Calculated properties

hexagonal zinc oxide in P6_3/mmc by SevenNet-l3i5+D3(BJ) (machine-learned potential) -> ΔE relative to P42/mnm 234.7 meV atom⁻¹